Computed values

Fm3̄m HoN (100)/P6₃/mmc MoSe₂ (0001)
functional: r²SCAN+rVV10 with HSE06 band edges
remark: 4f levels left out
valence-band offset (film minus the substrate): 0.842 eV
conduction-band offset (film minus the substrate): 0.270 eV

Ibam SiS₂ (010)/Pm3̄m SrTiO₃ (100)
functional: r²SCAN+rVV10 with HSE06 band edges
valence-band offset (film minus the substrate): -0.675 eV
conduction-band offset (film minus the substrate): -0.134 eV

P3̄m1 MgCl₂ (0001)/I4/mmm La₂O₂Te (101)
functional: r²SCAN+rVV10 with HSE06 band edges
valence-band offset (film minus the substrate): -5.97 eV
conduction-band offset (film minus the substrate): -1.58 eV

Fm3̄m Rb₂O (110)/F4̄3m GaAs (110), coincidence cell 3
functional: r²SCAN+rVV10 with HSE06 band edges
valence-band offset (film minus the substrate): 0.0496 eV
conduction-band offset (film minus the substrate): 1.49 eV